Calculated properties

- Mn₈Co₁₀NiPd [I4/mmm]: r2SCAN calculated band gap 0.00 eV
- SrIr₂P₂ [I4/mmm], +3% uniaxial strain along [110]: optB86b-vdW volume 18.8 Å³/atom
- Sb4As2TeS3 [Cm], -0.8% uniaxial strain along [010]: r2SCAN+D3(BJ) volume 26.0 Å³/atom
- MgSO [Imm2]: DSH calculated band gap 2.81 eV